Simulation summary

| Formula | Space group | Case | Method | Remark | Result |
|---|---|---|---|---|---|
| zinc-blende aluminum monophosphide | - | antimony substitutional on phosphorus, N_defect = 1E+20 cm-3, zero defect charge | PBEsol (partly with r²SCAN force constants) + T-matrix and Boltzmann transport | the same calculation in r2SCAN missed its lab check | mean phonon-defect scattering rate (1 THz) 0.70 ns⁻¹; mean phonon-defect scattering rate (1.5 THz) 7.1 ns⁻¹; mean phonon-defect scattering rate (2 THz) 100 ns⁻¹; mean phonon-defect scattering rate (3 THz) 83 ns⁻¹; mean phonon-defect scattering rate (4 THz) 71 ns⁻¹; mean phonon-defect scattering rate (6 THz) 59 ns⁻¹ |
| diamond cubic elemental silicon | - | potassium in an interstitial position, charge state +1, free-carrier scattering neglected, defect concentration 1 × 10²⁰ cm⁻³ | r²SCAN + T-matrix and Boltzmann transport | this method missed its lab check on dopants that give free carriers | mean phonon-defect scattering rate (1 THz) 0.11 ns⁻¹; mean phonon-defect scattering rate (1.5 THz) 0.64 ns⁻¹; mean phonon-defect scattering rate (2 THz) 2.5 ns⁻¹; mean phonon-defect scattering rate (3 THz) 29 ns⁻¹; mean phonon-defect scattering rate (4 THz) 110 ns⁻¹; mean phonon-defect scattering rate (6 THz) 200 ns⁻¹ |
| rock-salt magnesium monoxide | - | hydrogen substitutional on oxygen, charge state +1, free-carrier scattering neglected, defect concentration 1 × 10²⁰ cm⁻³ | r²SCAN + T-matrix and Boltzmann transport | this method missed its lab check on dopants that give free carriers; the defect's scattering is probably a little low | mean phonon-defect scattering rate (2 THz) 0.38 ns⁻¹; mean phonon-defect scattering rate (3 THz) 1.9 ns⁻¹; mean phonon-defect scattering rate (4 THz) 5.1 ns⁻¹; mean phonon-defect scattering rate (6 THz) 17 ns⁻¹; mean phonon-defect scattering rate (8 THz) 54 ns⁻¹; mean phonon-defect scattering rate (12 THz) 96 ns⁻¹ |
| wurtzite gallium mononitride | P63mc, #186 | oxygen in an interstitial position, charge state +1, 1 unpaired electron, free-carrier scattering neglected, defect concentration 1 × 10²⁰ cm⁻³ | HSE06 (partly with r²SCAN force constants) + T-matrix and Boltzmann transport | the same calculation in r2SCAN missed its lab check on dopants that give free carriers; the defect's scattering is probably a little low; leaves out scattering by the defect's spin or reorientation; from a small supercell, whose images affect the defect strongly | mean phonon-defect scattering rate (1 THz) 0.045 ns⁻¹; mean phonon-defect scattering rate (1.5 THz) 0.27 ns⁻¹; mean phonon-defect scattering rate (2 THz) 1.1 ns⁻¹; mean phonon-defect scattering rate (3 THz) 13 ns⁻¹; mean phonon-defect scattering rate (4 THz) 81 ns⁻¹; mean phonon-defect scattering rate (6 THz) 45 ns⁻¹ |
| C (carbon) | Fd-3m, #227 | lithium in an interstitial position, charge state -1, free-carrier scattering neglected, defect concentration 1 × 10²⁰ cm⁻³ | r²SCAN + T-matrix and Boltzmann transport | this method missed its lab check on dopants that give free carriers | mean phonon-defect scattering rate (4 THz) 0.24 ns⁻¹; mean phonon-defect scattering rate (6 THz) 1.4 ns⁻¹; mean phonon-defect scattering rate (8 THz) 5.2 ns⁻¹; mean phonon-defect scattering rate (12 THz) 48 ns⁻¹; mean phonon-defect scattering rate (16 THz) 160 ns⁻¹; mean phonon-defect scattering rate (24 THz) 120 ns⁻¹ |
| 4H-carborundum | - | indium substitutional on carbon, hexagonal C position in the 4H lattice, charge q = +2, 3 unpaired e⁻, free-carrier scattering omitted, defects at 1E20/cm3 | HSE06 (partly with r²SCAN force constants) + T-matrix and Boltzmann transport | the same calculation in r2SCAN missed its lab check on dopants that give free carriers; the defect's scattering is probably a little low; leaves out scattering by the defect's spin or reorientation; from a small supercell, whose images affect the defect strongly | mean phonon-defect scattering rate (2 THz) 4.4 ns⁻¹; mean phonon-defect scattering rate (3 THz) 930 ns⁻¹; mean phonon-defect scattering rate (4 THz) 41 ns⁻¹; mean phonon-defect scattering rate (6 THz) 46 ns⁻¹; mean phonon-defect scattering rate (8 THz) 150 ns⁻¹; mean phonon-defect scattering rate (12 THz) 140 ns⁻¹ |
| BN | F-43m | Ni on B's site, neutral, 3 unpaired electrons, 1e20 defects/cm³ | HSE06 (partly with r²SCAN force constants) + T-matrix and Boltzmann transport | the same calculation in r2SCAN missed its lab check; leaves out scattering by the defect's spin or reorientation; from a small supercell, whose images affect the defect strongly | mean phonon-defect scattering rate (3 THz) 0.53 ns⁻¹; mean phonon-defect scattering rate (4 THz) 2.4 ns⁻¹; mean phonon-defect scattering rate (6 THz) 57 ns⁻¹; mean phonon-defect scattering rate (8 THz) 490 ns⁻¹; mean phonon-defect scattering rate (12 THz) 72 ns⁻¹; mean phonon-defect scattering rate (16 THz) 93 ns⁻¹ |
| tetragonal rutile tin(IV) oxide | - | nitrogen substitutional on oxygen, charge state q = 0, spin S = 1/2, defect density 1×10²⁰ cm⁻³ | r²SCAN + T-matrix and Boltzmann transport | this method missed its lab check; leaves out scattering by the defect's spin or reorientation | mean phonon-defect scattering rate (1.5 THz) 0.12 ns⁻¹; mean phonon-defect scattering rate (2 THz) 0.46 ns⁻¹; mean phonon-defect scattering rate (3 THz) 4.1 ns⁻¹; mean phonon-defect scattering rate (4 THz) 6.6 ns⁻¹; mean phonon-defect scattering rate (6 THz) 5.9 ns⁻¹; mean phonon-defect scattering rate (8 THz) 24 ns⁻¹ |
| α-gallia | - | antimony substitutional on gallium, N_defect = 1E+20 cm-3, zero defect charge | r²SCAN + T-matrix and Boltzmann transport | this method missed its lab check | mean phonon-defect scattering rate (1.5 THz) 1.3 ns⁻¹; mean phonon-defect scattering rate (2 THz) 4.8 ns⁻¹; mean phonon-defect scattering rate (3 THz) 86 ns⁻¹; mean phonon-defect scattering rate (4 THz) 110 ns⁻¹; mean phonon-defect scattering rate (6 THz) 59 ns⁻¹; mean phonon-defect scattering rate (8 THz) 100 ns⁻¹ |
| zinc-blende InP | F-43m | B on In's site, neutral, 1e20 defects/cm³ | PBEsol (partly with r²SCAN force constants) + T-matrix and Boltzmann transport | the same calculation in r2SCAN missed its lab check | mean phonon-defect scattering rate (0.5 THz) 0.10 ns⁻¹; mean phonon-defect scattering rate (1 THz) 2.4 ns⁻¹; mean phonon-defect scattering rate (1.5 THz) 20 ns⁻¹; mean phonon-defect scattering rate (2 THz) 64 ns⁻¹; mean phonon-defect scattering rate (3 THz) 230 ns⁻¹ |
| zinc-blende aluminium arsenide | F-43m, #216 | tin substitutional on arsenic, charge state -1, free-carrier scattering neglected, defect concentration 1 × 10²⁰ cm⁻³ | r²SCAN + T-matrix and Boltzmann transport | this method missed its lab check on dopants that give free carriers; the defect's scattering is probably a little low | mean phonon-defect scattering rate (0.5 THz) 0.012 ns⁻¹; mean phonon-defect scattering rate (1 THz) 0.25 ns⁻¹; mean phonon-defect scattering rate (1.5 THz) 2.4 ns⁻¹; mean phonon-defect scattering rate (2 THz) 35 ns⁻¹; mean phonon-defect scattering rate (3 THz) 75 ns⁻¹; mean phonon-defect scattering rate (4 THz) 55 ns⁻¹ |
| baddeleyite-type hafnium dioxide | - | hydrogen in an interstitial position, charge state -1, free-carrier scattering neglected, defect concentration 1 × 10²⁰ cm⁻³ | PBEsol (partly with r²SCAN force constants) + T-matrix and Boltzmann transport | the same calculation in r2SCAN missed its lab check on dopants that give free carriers; the defect's scattering is probably a little low; the host's anharmonic force constants fit less well than usual | mean phonon-defect scattering rate (1.5 THz) 2.7 ns⁻¹; mean phonon-defect scattering rate (2 THz) 18 ns⁻¹; mean phonon-defect scattering rate (3 THz) 37 ns⁻¹; mean phonon-defect scattering rate (4 THz) 41 ns⁻¹; mean phonon-defect scattering rate (6 THz) 61 ns⁻¹; mean phonon-defect scattering rate (8 THz) 89 ns⁻¹ |
| α-aluminium oxide | R-3c, #167 | antimony substitutional on aluminum, charge state +2, free-carrier scattering neglected, defect concentration 1 × 10²⁰ cm⁻³ | PBEsol (partly with r²SCAN force constants) + T-matrix and Boltzmann transport | the same calculation in r2SCAN missed its lab check on dopants that give free carriers; the defect's scattering is probably a little low | mean phonon-defect scattering rate (2 THz) 1.5 ns⁻¹; mean phonon-defect scattering rate (3 THz) 12 ns⁻¹; mean phonon-defect scattering rate (4 THz) 88 ns⁻¹; mean phonon-defect scattering rate (6 THz) 170 ns⁻¹; mean phonon-defect scattering rate (8 THz) 120 ns⁻¹; mean phonon-defect scattering rate (12 THz) 150 ns⁻¹ |
| zinc-blende boron monoarsenide | - | beryllium substitutional on boron, charge state -1, free-carrier scattering neglected, defect concentration 1 × 10²⁰ cm⁻³ | HSE06 (partly with r²SCAN force constants) + T-matrix and Boltzmann transport | the same calculation in r2SCAN missed its lab check on dopants that give free carriers | mean phonon-defect scattering rate (1.5 THz) 0.058 ns⁻¹; mean phonon-defect scattering rate (2 THz) 0.19 ns⁻¹; mean phonon-defect scattering rate (3 THz) 1.2 ns⁻¹; mean phonon-defect scattering rate (4 THz) 8.7 ns⁻¹; mean phonon-defect scattering rate (6 THz) 31 ns⁻¹; mean phonon-defect scattering rate (8 THz) 22 ns⁻¹ |
| B4 zinc monoxide | - | germanium substitutional on zinc, charge state +2, free-carrier scattering neglected, defect concentration 1 × 10²⁰ cm⁻³ | r²SCAN + T-matrix and Boltzmann transport | this method missed its lab check on dopants that give free carriers; the defect's scattering is probably a little low; the longest shear waves are probably too slow | mean phonon-defect scattering rate (0.5 THz) 0.017 ns⁻¹; mean phonon-defect scattering rate (1 THz) 0.27 ns⁻¹ |
| zinc-blende BP | F-43m | O on P's site, neutral, 1 unpaired electron, 1e20 defects/cm³ | HSE06 (partly with r²SCAN force constants) + T-matrix and Boltzmann transport | the same calculation in r2SCAN missed its lab check; leaves out scattering by the defect's spin or reorientation; from a small supercell, whose images affect the defect strongly | mean phonon-defect scattering rate (1.5 THz) 0.072 ns⁻¹; mean phonon-defect scattering rate (2 THz) 0.23 ns⁻¹; mean phonon-defect scattering rate (3 THz) 1.2 ns⁻¹; mean phonon-defect scattering rate (4 THz) 4.3 ns⁻¹; mean phonon-defect scattering rate (6 THz) 34 ns⁻¹; mean phonon-defect scattering rate (8 THz) 57 ns⁻¹ |
| zinc-blende Ge0.5Si0.5 | F-43m, #216 | lanthanum substitutional on germanium, ordered supercell, defect charge -1, La displaced from the lattice site, akin to a vacancy–interstitial complex, defect density 1e20 cm^-3, excluding scattering by free carriers | r²SCAN + T-matrix and Boltzmann transport | this method missed its lab check on dopants that give free carriers; the real, disordered material conducts heat much less well; rough, as an atom is too loosely held to be harmonic | mean phonon-defect scattering rate (0.5 THz) 0.23 ns⁻¹; mean phonon-defect scattering rate (1 THz) 100 ns⁻¹; mean phonon-defect scattering rate (1.5 THz) 170 ns⁻¹; mean phonon-defect scattering rate (2 THz) 210 ns⁻¹; mean phonon-defect scattering rate (3 THz) 160 ns⁻¹; mean phonon-defect scattering rate (4 THz) 140 ns⁻¹ |
| cubic gallium monoarsenide | - | boron in an interstitial position, charge state +1, free-carrier scattering neglected, defect concentration 1 × 10²⁰ cm⁻³ | r²SCAN + T-matrix and Boltzmann transport | this method missed its lab check on dopants that give free carriers; the defect's scattering is probably a little low | mean phonon-defect scattering rate (0.5 THz) 0.046 ns⁻¹; mean phonon-defect scattering rate (1 THz) 1.3 ns⁻¹; mean phonon-defect scattering rate (1.5 THz) 38 ns⁻¹; mean phonon-defect scattering rate (2 THz) 80 ns⁻¹; mean phonon-defect scattering rate (3 THz) 61 ns⁻¹; mean phonon-defect scattering rate (4 THz) 56 ns⁻¹ |
| wurtzite AlN | P63mc | Ta on Al's site, charge +2, no free-carrier scattering, 1e20 defects/cm³ | HSE06 (partly with r²SCAN force constants) + T-matrix and Boltzmann transport | the same calculation in r2SCAN missed its lab check on dopants that give free carriers; the defect's scattering is probably a little low | mean phonon-defect scattering rate (2 THz) 8.5 ns⁻¹; mean phonon-defect scattering rate (3 THz) 210 ns⁻¹; mean phonon-defect scattering rate (4 THz) 440 ns⁻¹; mean phonon-defect scattering rate (6 THz) 120 ns⁻¹; mean phonon-defect scattering rate (8 THz) 95 ns⁻¹; mean phonon-defect scattering rate (12 THz) 120 ns⁻¹ |
| zinc-blende GaP | F-43m | vacancy on P's site, charge +1, no free-carrier scattering, 1e20 defects/cm³ | PBEsol (partly with r²SCAN force constants) + T-matrix and Boltzmann transport | the same calculation in r2SCAN missed its lab check on dopants that give free carriers; the defect's scattering is probably a little low; a lower structure may have been missed; this charge state may not be the stable one; rough, as an atom is too loosely held to be harmonic | mean phonon-defect scattering rate (0.5 THz) 0.72 ns⁻¹; mean phonon-defect scattering rate (1 THz) 140 ns⁻¹; mean phonon-defect scattering rate (1.5 THz) 54 ns⁻¹; mean phonon-defect scattering rate (2 THz) 30 ns⁻¹; mean phonon-defect scattering rate (3 THz) 77 ns⁻¹ |
| ZnInGaO4 (IGZO) | R3m, #160 | sulfur substitutional on oxygen, ordered structure, O site coordinated by 1 Ga and 3 Zn, neutral charge state, defect concentration 1×10²⁰ cm⁻³ | PBEsol (partly with r²SCAN force constants) + T-matrix and Boltzmann transport | the same calculation in r2SCAN missed its lab check; the real, disordered material conducts heat much less well | mean phonon-defect scattering rate (0.5 THz) 0.0059 ns⁻¹; mean phonon-defect scattering rate (1 THz) 0.12 ns⁻¹; mean phonon-defect scattering rate (1.5 THz) 1.0 ns⁻¹; mean phonon-defect scattering rate (2 THz) 11 ns⁻¹; mean phonon-defect scattering rate (3 THz) 54 ns⁻¹; mean phonon-defect scattering rate (4 THz) 43 ns⁻¹ |
| diamond-cubic Ge | Fd-3m | Al on Ge's site, charge -1, no free-carrier scattering, 1e20 defects/cm³ | HSE06 (partly with r²SCAN force constants) + T-matrix and Boltzmann transport | the same calculation in r2SCAN missed its lab check on dopants that give free carriers | mean phonon-defect scattering rate (0.5 THz) 0.0099 ns⁻¹; mean phonon-defect scattering rate (1 THz) 0.17 ns⁻¹; mean phonon-defect scattering rate (1.5 THz) 1.1 ns⁻¹; mean phonon-defect scattering rate (2 THz) 10 ns⁻¹; mean phonon-defect scattering rate (3 THz) 17 ns⁻¹; mean phonon-defect scattering rate (4 THz) 9.3 ns⁻¹ |
| zinc-blende indium monoarsenide | - | beryllium substitutional on indium, charge state -1, free-carrier scattering neglected, defect concentration 1 × 10²⁰ cm⁻³ | HSE06 (partly with r²SCAN force constants) + T-matrix and Boltzmann transport | the same calculation in r2SCAN missed its lab check on dopants that give free carriers; the defect's scattering is probably a little low | mean phonon-defect scattering rate (0.5 THz) 0.067 ns⁻¹; mean phonon-defect scattering rate (1 THz) 1.6 ns⁻¹; mean phonon-defect scattering rate (1.5 THz) 17 ns⁻¹; mean phonon-defect scattering rate (2 THz) 64 ns⁻¹ |
| beta-trisilicon tetranitride | - | phosphorus substitutional on silicon, q = -1, P relaxed into a vacancy–P_i-like complex, phonon–electron scattering omitted, n_def = 1 × 10^20 cm^-3 | HSE06 (partly with r²SCAN force constants) + T-matrix and Boltzmann transport | the same calculation in r2SCAN missed its lab check on dopants that give free carriers; the defect's scattering is probably a little low; this method makes the pure crystal's conductivity far too high | mean phonon-defect scattering rate (2 THz) 0.56 ns⁻¹; mean phonon-defect scattering rate (3 THz) 6.8 ns⁻¹; mean phonon-defect scattering rate (4 THz) 9.7 ns⁻¹; mean phonon-defect scattering rate (6 THz) 120 ns⁻¹; mean phonon-defect scattering rate (8 THz) 140 ns⁻¹; mean phonon-defect scattering rate (12 THz) 130 ns⁻¹ |